DFT results

According to r2SCAN with HSE06 band edges, magnesium at the indium position in ScInB₂O₆ (R3̄) (remark: further charges may be stable) has an acceptor level (0/1−) above Ev of 1.19 eV and an acceptor level (0/1−) below Ec of 4.78 eV.

At the r2SCAN with HSE06 band edges level, interstitial Cu in Cu4Zr7S16 (R3m) (in the growth that favours it most) (remark: Its formation energy is below zero at every Fermi level, so either the crystal takes up this defect in bulk, or a competing phase that would limit it isn't listed) shows a defect formation energy at the valence band maximum (q = +1) of -1.35 eV and a defect formation energy at the valence band maximum (q = 0) of -0.27 eV.

At the r2SCAN meta-GGA level, Pd₂Ca₂Sb(001) surface (C2/c) (top layer Sb, then Ca and, on the other side, top layer Ca, then Pd) shows an average surface energy of the two slab faces of 1.00 J/m2 and an average isotropic surface stress (positive = tensile) of 1.1 N/m.

At the r2SCAN on a learned potential's paths level, oxygen diffusion via vacancies in IrSr₃O₆ (R3̄) (ion charge: -2, path: the easiest that leads in all three directions) shows a migration energy for three-dimensional diffusion of 1.97 eV.

At the r2SCAN meta-GGA level, a random alloy of Cu2Cd0.75Mg0.25SiSe4 (Pmn21) shows a volume of 22.3 Å³/atom.

According to r2SCAN meta-GGA, Ni₂BaS₄(010) surface (P2₁/m) (top layer a half layer of NiS₂, then BaNiS₂) has an outward relaxation of surface S atoms relative to the slab center of 0.02 angstrom and an outward relaxation of surface Ni atoms relative to the slab center of -0.36 angstrom.

At the DD-RSH-CAM level, an oxygen-site vacancy in MoNb₂O₈ (P1) (site at 1.0 0.55 0.0, multiplicity 1, Wyckoff letter a) (remark: further charges may be stable) shows a double donor level (2+/1+) above Ev of 3.64 eV and a double donor level (2+/1+) below Ec of 0.72 eV.

According to r2SCAN meta-GGA, the (11-20) surface of wurtzite GaAs (P63mc) (ending in GaAs over GaAs) has an outward relaxation of surface Ga atoms relative to the slab center of -0.46 angstrom and an outward relaxation of surface As atoms relative to the slab center of 0.20 angstrom.